{"compound": "zircon-type HfSiO4", "system": "Ni interstitial defect", "method": "r²SCAN with HSE06 band edges", "remark": "a lower state may be missing; a further charge may be stable", "highest thermodynamically stable charge state [e]": 3}
{"compound": "adsorbed NbI5 on Si-terminated NbSi2(10-12) carrying 5.2 pre-adsorbed I per nm²", "system": "lateral cell area: 1.53 nm²", "method": "rev-vdW-DF2", "remark": "this method missed its lab check on clean surfaces; it may split as it lands", "adsorption energy, with more negative values meaning stronger binding [eV]": -1.09}
{"compound": "amorphous SiO2 slab bearing 4.1 OH per square nanometer of surface", "system": "band of the bend of OH bonded to Si (mixed with the twist of CH2 bonded to C and N; the highest in wavenumber of 3 such; one mode per cell) at the reacting site after the step O-H* + SiMe3(NC4H8) → O-SiMe2(NC4H8)* + CH4, A_cell = 1.5 nm²", "method": "r²SCAN+rVV10", "remark": "such values missed their lab check in r2SCAN+rVV10; one small patch, and a learned potential made the glass; the product may have lower forms", "harm. freq. [cm⁻¹]": 1258}
{"compound": "4H-SiC", "space_group": "P63mc", "system": "S on the Si site, 4H structure, net charge 0, Cs-symmetric geometry", "method": "RPBE at r²SCAN's lattice", "mean separation of the defect's sulfur atom from 3 neighbouring carbon atoms [angstrom]": 1.818}
{"compound": "cubic In2O3", "system": "complex of an In monovacancy and Ga on the In site, lowest formation energy configuration for each q", "method": "DFT-HSE06", "remark": "the supercell may bias an open shell's anisotropy; not checked against measurements", "ε(0/-1) − E_VBM at ΔV/V = -1.5% (hydrostatic) [eV]": 2.147, "ε(0/-1) − E_VBM at -2% (001) biaxial strain, lowest-energy orientation [eV]": 1.971, "ε(0/-1) − E_VBM at +2% (001) biaxial strain, lowest-energy orientation [eV]": 2.141, "thermodynamic transition level (0/-1) relative to the valence band maximum, uniaxial stress along [110] giving -1% strain, energetically preferred orientation [eV]": 2.139, "thermodynamic transition level (0/-1) relative to the valence band maximum, uniaxial stress along [110] giving +1% strain, energetically preferred orientation [eV]": 2.205}
{"compound": "monoclinic Ga2O3", "system": "complex of In on the Ga site and Be on the Ga site, q = 0, S = 1/2, 4-fold and 6-fold coordinated Ga sites with mean O–Ga distances of 1.84 and 2.00 Å, approximate C1 symmetry", "method": "PBEsol on HSE06 geometries", "total net spin on beryllium atoms [electrons]": -0.01, "total net spin on gallium atoms [electrons]": -0.01, "total net spin on indium atoms [electrons]": 0.00, "total net spin on oxygen atoms [electrons]": 1.02}
{"compound": "atomic Cl adsorbed on Si-terminated CoSi2(111) precovered with 1.3 iPr-amd per nm²", "system": "1.49 nm² cell, iPr-amd: N,N'-diisopropylacetamidinate", "method": "r²SCAN+rVV10//rev-vdW-DF2", "remark": "the same calculation in rev-vdW-DF2 missed its lab check on clean surfaces", "adsorption energy, with more negative values meaning stronger binding [eV]": -3.44}
{"compound": "Al(CH3)3Cl* + NiCl* → Al(CH3)2Cl* + Ni(CH3)Cl* on NiAl(100) (Al termination)", "method": "optB88-vdW//rev-vdW-DF2", "remark": "the same calculation in rev-vdW-DF2 missed its lab check; a bond is so stretched that an adsorbate may be little more than its pieces; the saddle has no imaginary mode on a rigid slab; close to its periodic image, so may depend on the cell's size", "activation barrier from reactants adsorbed at infinite separation [eV]": 0.65}
{"compound": "mixed H/Cl-terminated Si(111) obtained by exchanging 5.2 H per nm² for Cl on the fully H-capped top Si atoms", "system": "one impact of a neutral 25 eV Ar atom, target at 0 K, bombarded at normal incidence, line of incidence 1.16 Å from Cl (2.0 Å above the surface) and 1.16 Å from Si (0.1 Å deep), depth zero at the highest host atom, negative on the vacuum side", "method": "r²SCAN molecular dynamics", "remark": "one trajectory, not a mean", "lattice kinetic energy of the slab at time 335.7 fs [eV]": 6.68, "lattice kinetic energy of the slab at time 376 fs [eV]": 5.93}
{"compound": "reaction ZrCl4* + SiI3* → ZrCl3* + SiClI3* on ZrSi2(021) with Si termination (axis convention c < a < b)", "method": "optB88-vdW//rev-vdW-DF2", "remark": "this method puts whole depositions too far uphill", "ΔE_rxn (species adsorbed separately) [eV]": 0.92}
{"compound": "ZnTe", "space_group": "F-43m", "system": "In on Zn's site, charge +1, no free-carrier scattering, 1e20 defects/cm³", "method": "PBEsol (partly with r²SCAN force constants) + T-matrix and Boltzmann transport", "remark": "the same calculation in r2SCAN missed its lab check on dopants that give free carriers; the defect's scattering is probably a little low; the change in the bonds probably reaches beyond the atoms calculated", "average rate of phonon scattering by defects at 0.5 THz from bond-stiffness changes alone [ns⁻¹]": 0.017, "average rate of phonon scattering by defects at 1 THz from bond-stiffness changes alone [ns⁻¹]": 0.49, "average rate of phonon scattering by defects at 1.5 THz from bond-stiffness changes alone [ns⁻¹]": 12, "average rate of phonon scattering by defects at 2 THz from bond-stiffness changes alone [ns⁻¹]": 6.1}
{"compound": "a-InGaO (In:Ga = 1:2)", "system": "defects: none", "method": "r²SCAN ΔSCF", "remark": "such values missed their lab check; a learned potential made the glass", "Δ⟨BE(O 1s) − BE(Ga 2p)⟩ vs. crystalline β-Ga2O3, average over 8 quenched samples [eV]": -0.24, "shift in the mean O 1s − Ga 2p binding-energy difference vs. crystalline β-Ga2O3, minimum over 8 quenched samples [eV]": -0.31, "maximum over 8 quenched samples of the change in the average O 1s minus Ga 2p binding-energy separation relative to crystalline β-Ga2O3 [eV]": -0.13, "1σ spread of the change in the mean binding energy difference (O 1s − Ga 2p) across 8 quenched samples [eV]": 0.08, "Δ⟨BE(O 1s) − BE(In 3d)⟩ vs crystalline In2O3, mean of 8 quenched samples [eV]": 0.20, "sample-minus-crystalline In2O3 shift in the mean O 1s − In 3d binding-energy difference, min over 8 quenched samples [eV]": 0.08}
{"compound": "CuYP2S6 monolayer, CuInP2S6 structure type", "system": "in a form with the mobile ion in the middle plane, moved towards the other metal, on the polar form's lattice", "method": "DFT-PBEsol", "remark": "not checked against measurements", "energy measured from the polar state [meV per 10-atom cell]": 107.92}
{"compound": "otherwise H-terminated Ge(001)-(2×1)", "system": "reaction GeH3CH3(g) → GeH2CH3* + H* (dissociative adsorption) at the two atoms of one dimer (bare Ge and bare Ge), lateral cell area of 2.56 nm²", "method": "transition-state theory on HSE06-D3(BJ)//r²SCAN+rVV10 with a ωB97M-V cluster correction", "remark": "r2SCAN+rVV10 missed its lab check on barriers", "log10 of the reaction rate per free site in s⁻¹ from the gas at 1 Torr and 300 °C": -0.5, "log10 of the reaction rate per free site in s⁻¹ from the gas at 1 Torr and 400 °C": -0.1, "log10 of the reaction rate per free site in s⁻¹ from the gas at 1 Torr and 500 °C": 0.2, "log10 of the surface reaction rate constant in s⁻¹, starting from the adsorbed state, at 300 °C": 5.5, "log10 of the surface reaction rate constant in s⁻¹, starting from the adsorbed state, at 400 °C": 6.5, "log10 of the surface reaction rate constant in s⁻¹, starting from the adsorbed state, at 500 °C": 7.2}
{"compound": "amorphous In-Ga-Zn-O (In:Ga:Zn = 2:1:1)", "system": "Ga atom (bonded to 4 O; 3.73 Å from the defect) at an O vacancy holding one H (charge -1; as H on metal; the missing O was bonded to 3 In and 1 Zn; nearest metals Zn at 1.7 Å, In at 1.9 Å, In at 2.0 Å, In at 2.4 Å and Ga at 3.7 Å)", "method": "DFT-r2SCAN", "remark": "not checked against measurements; a learned potential made the glass; it may ionize in a larger cell; metals trap two of the electrons, and in HSE06 such forms are almost never as stable as charge +1; without the cell's charged background, about 0.2 eV higher per unit of positive charge; with the core hole its sign may differ", "Ga 1s binding energy shift in the initial-state approximation, relative to the Ga mean in the pristine film [eV]": -0.51, "change in the atom's initial-state Ga 1s binding energy on introducing the defect [eV]": -0.12}
{"compound": "Cu(hfac)(vtms) adsorbed on Al/Cu-terminated η2-CuAl(001) (axes b < c < a)", "system": "hfac: hexafluoroacetylacetonate, vtms: vinyltrimethylsilane, SiC5H12", "method": "RPBE//rev-vdW-DF2", "remark": "the same calculation in rev-vdW-DF2 missed its lab check on binding energies", "harmonic Gibbs free energy of adsorption at 10 Pa and 200 °C [eV]": 0.22, "harmonic Gibbs free energy of adsorption at 10 Pa and 300 °C [eV]": 0.53, "harmonic Gibbs free energy of adsorption at 10 Pa and 400 °C [eV]": 0.84}
{"compound": "single B atom on free-standing monolayer 1H-WS2 with two S vacancies, one per face, as close together as possible", "method": "HSE06-D3(BJ) on r²SCAN+rVV10 geometries", "remark": "r2SCAN+rVV10 missed the one such barrier measured; bonds of the sheet break open; only between two bound sites, not for getting free; leaving the opening costs more; partly strain, at r2SCAN+rVV10's lattice constant", "barrier height for translocation through the sheet starting from where it lands [eV]": 0.77}
{"compound": "reaction Ru(cymene)(tmm)* → Ru(tmm)* + cymene* on Ru(0001) precovered with 7.5 NH per nm²", "system": "1.59 nm² cell, cymene: p-cymene, tmm: trimethylenemethane", "method": "rev-vdW-DF2", "remark": "this method missed its lab check on clean surfaces' barriers; the layer has a lower arrangement that the search missed; the path may rise further; only an estimate, as no saddle converged", "barrier height from the adsorbed reactant to the transition state [eV]": 0.78, "apparent activation energy relative to the gas-phase reactant [eV]": -0.19}
{"compound": "h-BN", "space_group": "P63/mmc", "system": "N on B's site next to interstitial H, at the measured lattice, charge 0, spin 1/2, about Cs symmetry, nucleus: N with 1 N at 1.40 Å and 2 B at 1.44 to 1.48 Å, 1.4 Å from the atom with the most spin, mean of 2 alike", "method": "DFT-HSE06", "smallest-magnitude principal value of the ¹⁴N hyperfine tensor [MHz]": -4.85, "¹⁴N principal hyperfine coupling constant (middle by magnitude) [MHz]": -5.71, "principal ¹⁴N hyperfine coupling constant of largest magnitude [MHz]": 5.86, "part of the ¹⁴N hyperfine constant a_iso due to core-electron spin polarization [MHz]": -2.74}
{"compound": "Rh(Me-amd)(CO)2* → Rh(CH3NC(CH3)NCH2)(CO)2* + H* on Rh(111) with 11.4 Al nm⁻² preadsorbed", "system": "1.57 nm² cell, Me-amd: N,N'-dimethylacetamidinate", "method": "rev-vdW-DF2", "remark": "this method missed its lab check on clean surfaces' barriers; the surface itself rearranges; the layer rearranges into a higher form than its reference, and a lower one may exist; an adsorbed state may be short-lived; it may split as it lands; the layer has a lower arrangement that the search missed; the search may have missed a lower arrangement of the layer", "barrier height from the adsorbed reactant to the transition state [eV]": 0.90}
{"compound": "N_O defect in amorphous InGaZnO4", "system": "on an O site originally bonded to Ga (1.92 Å), Zn (2.00 Å), Ga (2.11 Å), In (2.25 Å)", "method": "HISS", "remark": "a learned potential made the glass; not checked against measurements, and a related check on crystals missed; a single hole may be bound too weakly; one site in one model; includes a lasting rearrangement of the glass", "U_eff [eV]": -0.86}
{"compound": "WSe2", "system": "W primary knock-on atom (PKA), 2H polytype, 6-fold Se-coordinated, 150-atom supercell at 0 K, r2SCAN+rVV10 lattice constants, recoil along [-0.32 1 -0.68 -0.47], 16° from the nearest bond direction, impact parameter 0.7 Å to the Se atom 2.4 Å ahead", "method": "r²SCAN molecular dynamics", "remark": "not checked against measurements", "stored energy E_stored of the relaxed displacement damage from a primary knock-on atom of 29.7 eV [eV]": 8.57, "stored energy E_stored of the relaxed displacement damage from a primary knock-on atom of 39.1 eV [eV]": 14.10, "stored energy E_stored of the relaxed displacement damage from a primary knock-on atom of 42.8 eV [eV]": 6.83}
{"compound": "monoclinic HfO2", "space_group": "P21/c", "system": "W on Hf's site next to interstitial O, charge +1, spin 1/2, about C1 symmetry, nucleus: Hf with 8 O at 2.02 to 2.48 Å, 2.17 Å from the atom with the most spin", "method": "r²SCAN on HSE06 geometries", "remark": "this charge is never the stable one", "local spin population from Voronoi analysis [electrons]": -0.013}
{"compound": "otherwise hydrogen-terminated diamond(110)", "system": "reaction SiH2(g) → SiH2* (addition to dangling bonds; the Si atom bridges the two sites) at two bonded surface atoms (bare C and bare C), lateral cell area of 1.07 nm²", "method": "r²SCAN+rVV10", "remark": "a structure isn't fully relaxed", "change in zero-point energy from the separated reactants to the product [eV]": 0.23}